DFT results

crystal  space group  theory  result
Ag2FeSiS4  Pc  DFT-r2SCAN  rms vibrational amplitude of silver along a single axis at T = 298 K 0.167 Å; rms vibrational amplitude of iron along a single axis at T = 298 K 0.116 Å; rms vibrational amplitude of silicon along a single axis at T = 298 K 0.099 Å; rms vibrational amplitude of sulfur along a single axis at T = 298 K 0.116 Å
SrCa2WO6  R3  DFT-r2SCAN  rms vibrational amplitude of strontium along a single axis at T = 298 K 0.088 Å; rms vibrational amplitude of calcium along a single axis at T = 298 K 0.087 Å; rms vibrational amplitude of tungsten along a single axis at T = 298 K 0.066 Å; rms vibrational amplitude of oxygen along a single axis at T = 298 K 0.094 Å
NbO2F  Cc  DFT-r2SCAN  rms vibrational amplitude of niobium along a single axis at T = 298 K 0.070 Å; rms vibrational amplitude of oxygen along a single axis at T = 298 K 0.109 Å; rms vibrational amplitude of fluorine along a single axis at T = 298 K 0.121 Å
Mg2ScMoO6  P1  r2SCAN+U  rms vibrational amplitude of magnesium along a single axis at T = 298 K 0.074 Å; rms vibrational amplitude of scandium along a single axis at T = 298 K 0.064 Å; rms vibrational amplitude of molybdenum along a single axis at T = 298 K 0.056 Å; rms vibrational amplitude of oxygen along a single axis at T = 298 K 0.074 Å
GaAl2P3  Cc  DFT-r2SCAN  rms vibrational amplitude of gallium along a single axis at T = 298 K 0.083 Å; rms vibrational amplitude of aluminum along a single axis at T = 298 K 0.083 Å; rms vibrational amplitude of phosphorus along a single axis at T = 298 K 0.078 Å
Cu2HgSnSe2S2  C2  DFT-r2SCAN  rms vibrational amplitude of copper along a single axis at T = 298 K 0.139 Å; rms vibrational amplitude of mercury along a single axis at T = 298 K 0.150 Å; rms vibrational amplitude of tin along a single axis at T = 298 K 0.101 Å; rms vibrational amplitude of selenium along a single axis at T = 298 K 0.108 Å; rms vibrational amplitude of sulfur along a single axis at T = 298 K 0.108 Å
CdSnSbP  Cc  r2SCAN+rVV10  rms vibrational amplitude of cadmium along a single axis at T = 298 K 0.135 Å; rms vibrational amplitude of tin along a single axis at T = 298 K 0.108 Å; rms vibrational amplitude of antimony along a single axis at T = 298 K 0.113 Å; rms vibrational amplitude of phosphorus along a single axis at T = 298 K 0.108 Å
AgAlSeS  Cc  DFT-r2SCAN  rms vibrational amplitude of silver along a single axis at T = 298 K 0.171 Å; rms vibrational amplitude of aluminum along a single axis at T = 298 K 0.105 Å; rms vibrational amplitude of selenium along a single axis at T = 298 K 0.115 Å; rms vibrational amplitude of sulfur along a single axis at T = 298 K 0.113 Å
CuMnInSe3  Cm  r2SCAN+rVV10  rms vibrational amplitude of copper along a single axis at T = 298 K 0.146 Å; rms vibrational amplitude of manganese along a single axis at T = 298 K 0.128 Å; rms vibrational amplitude of indium along a single axis at T = 298 K 0.120 Å; rms vibrational amplitude of selenium along a single axis at T = 298 K 0.116 Å
AgCrP2Se6  C2  r2SCAN+rVV10  rms vibrational amplitude of silver along a single axis at T = 298 K 0.187 Å; rms vibrational amplitude of chromium along a single axis at T = 298 K 0.098 Å; rms vibrational amplitude of phosphorus along a single axis at T = 298 K 0.097 Å; rms vibrational amplitude of selenium along a single axis at T = 298 K 0.110 Å
YTiSi2O7  C2  r2SCAN+U  rms vibrational amplitude of yttrium along a single axis at T = 298 K 0.071 Å; rms vibrational amplitude of titanium along a single axis at T = 298 K 0.065 Å; rms vibrational amplitude of silicon along a single axis at T = 298 K 0.061 Å; rms vibrational amplitude of oxygen along a single axis at T = 298 K 0.083 Å
MnTi2GeO6  R3  r2SCAN+U  rms vibrational amplitude of manganese along a single axis at T = 298 K 0.102 Å; rms vibrational amplitude of titanium along a single axis at T = 298 K 0.081 Å; rms vibrational amplitude of germanium along a single axis at T = 298 K 0.084 Å; rms vibrational amplitude of oxygen along a single axis at T = 298 K 0.095 Å